[r²SCAN+rVV10] (10-11) Ag3InSb2S6 surface (#146) (remark: may be polar): surface energy = 0.64 J/m²
[r²SCAN+rVV10] rubidium dysprosium sulfide RbDyS2 (#166): density = 4.83 g/cm³, energy above competing phases = -195 meV/atom
[r²SCAN] PdPtGaAl (P21): density = 11.33 g/cm³, energy above competing phases = 17 meV/atom, cohesive energy = 4.92 eV/atom, states at Fermi level = 0.21 per eV per atom
[r²SCAN] TiNiRh2 (Cmcm): volume = 13.3 Å³ per atom
[r²SCAN, against HSE06's band edges] magnesium zinc oxide Mg3ZnO4 (#221), H interstitial (H_i): defect's donor level, below the conduction-band bottom = 0.57 eV, defect's deepest level, from the nearer band edge = 0.57 eV, formation energy of interstitial H⁺ at the valence-band top = 0.06 eV
[r²SCAN+D4] HfMo6S14Br6Cl6 (#166): formation energy = -0.94 eV per atom
[r²SCAN+rVV10] Hf5Tl2Te2 (I4/mmm): volume = 24.6 Å³ per atom
[r²SCAN] LaBS3 (#33): volume = 21.3 Å³ per atom
[r²SCAN] TlBa2TaNb2O10 (#63): volume = 15.8 Å³ per atom
[r²SCAN] MgSi(BO3)2 (#148), neutral O vacancy (VO), O-rich: formation energy = 6.85 eV
[r²SCAN+rVV10] PbAlSbO6 (#149): net magnetic moment = 0.00 μB per atom
[G0W0 with spin-orbit coupling] Mg2SnSe2I2 (#166): calculated band gap = 2.13 eV
[r²SCAN] CsPdSe (P21/c): density = 5.60 g/cm³, energy above competing phases = 46 meV/atom, cohesive energy = 3.27 eV/atom
[HSE06+D3] hexagonal CdTe (#186): formation energy = -0.47 eV per atom [measured: CdTe (zincblende, F-43m): formation enthalpy -100 kJ/mol, or -0.518 eV/atom]
[r²SCAN] CaZn11 (I41/amd): volume = 15.5 Å³ per atom
[r²SCAN] Heusler Ru2HfSn, elements: metals: energy of the cheapest swap of two unlike atoms = 1.38 eV
[PET-MAD, on structures that it relaxed and DFT didn't] Sr4ON (P2/m), (111) surface (remark: on (111), N next to Sr, H to N and Sr): barrier to splitting adsorbed NH3 by a learned potential, which relaxed the structures = 0.34 eV, transition-state energy for splitting NH3 by a learned potential, which relaxed the structures = -0.31 eV
[r²SCAN] LiPd3H4 (Pm-3m): net magnetic moment = 0.00 μB per atom
[r²SCAN] W24N47Cl (P1), (001) surface (remark: may be polar): surface energy = 1.08 J/m²
[r²SCAN] nickel indium boride Ni21InB20 (#221): calculated band gap = 0.00 eV
[HSE06+D3] CuAu3Sb4P8F48 (#1): net magnetic moment = 0.00 μB per atom
[r²SCAN] TlLaCu6Al8O24 (#200): formation energy = -2.16 eV per atom
[r²SCAN+rVV10] Cs3CuMoSeS4 (#11): density = 3.70 g/cm³, cohesive energy = 3.79 eV/atom
[r²SCAN] tantalum tungsten germanide TaW2Ge (#129), (001) facet (remark: on (001), next to Ge): barrier to splitting gaseous H2O in r2SCAN = 0.89 eV, barrier to splitting adsorbed H2O in r2SCAN = 1.00 eV, transition-state energy for splitting H2O in r2SCAN = 0.89 eV, energy of H2O's fragments side by side in r2SCAN = 0.00 eV
[GGA-PBEsol] magnesium cadmium beryllium telluride MgCd2BeTe4 (#82), (110) facet: surface energy = 0.33 J/m²
[DD-r²SCANH with spin-orbit coupling] Sc2O2Te (#11): calculated band gap = 1.97 eV
[HSE06] LiAlSiO4 (#7): calculated band gap = 7.08 eV
[r²SCAN+rVV10] NaSr2Nb4Zn12 intermetallic (#160): density = 6.09 g/cm³, energy above competing phases = 109 meV/atom, cohesive energy = 2.87 eV/atom, states at Fermi level = 0.43 per eV per atom
[r²SCAN] In3SbO7 (#2): volume = 12.2 Å³ per atom
[r²SCAN] GeRu3Te2 (P63/mmc): formation energy = -0.01 eV per atom
[r²SCAN] Nb2PSe2 (#160) (remark: the magnetic order is undecided): largest atomic moment = 0.07 μB, magnetisation = 0.04 T, size of the spin polarisation at Fermi level = 43 %, lead of parallel spins over the best other order = 0.0 meV per magnetic atom
[r²SCAN] CsThIr4Si4 (P4/mmm): density = 9.96 g/cm³, energy above competing phases = 98 meV/atom, cohesive energy = 6.16 eV/atom, states at Fermi level = 0.48 per eV per atom